barium lead sulfide (Ba3Pb2S7) (space group P21/c, monoclinic), (0 0 1)-oriented surface by r2SCAN+rVV10 => VBM depth below vacuum 4.65 eV
calcium gallium nitride (Ca3GaN3) (space group P63/m, hexagonal), (0001)-oriented surface by r²SCAN => VBM depth below vacuum 4.12 eV
CNSOF5 (space group P-1), (001) surface by r2SCAN+rVV10 => VBM depth below vacuum 8.76 eV
In4SiO8 (space group C2/m, monoclinic), (1 1 1)-oriented surface by r²SCAN => VBM depth below vacuum 6.62 eV
barium copper scandium sulfide (BaCuScS3) (space group Cmcm, orthorhombic), (1 3 0)-oriented surface by r²SCAN => VBM depth below vacuum 4.03 eV
CsI (space group Fm-3m), (100) surface by r2SCAN+rVV10 => VBM depth below vacuum 5.72 eV; vs lab value: CsI (Pm-3m): ionisation energy = 6.45 eV (photoelectric threshold)
Zn2GeSe4 (space group I-42m, tetragonal), (1 0 1)-oriented surface by r2SCAN+rVV10 => VBM depth below vacuum 6.03 eV
In2TeS4 (space group P42/mcm, tetragonal), (0 0 1)-oriented surface by r²SCAN => VBM depth below vacuum 5.32 eV
double perovskite Ba2CoWO6, (1 1 1)-oriented surface by r²SCAN => VBM depth below vacuum 3.55 eV
ilmenite-type lithium niobate, (0001)-oriented surface by r2SCAN+rVV10 => VBM depth below vacuum 6.99 eV
Bi2Te2S (space group Pnma), (100) surface by r2SCAN+rVV10 => VBM depth below vacuum 5.21 eV
lithium vanadium oxide (LiV2O5) (space group Pmn21, orthorhombic), (0 1 0)-oriented surface by r2SCAN+U => VBM depth below vacuum 6.20 eV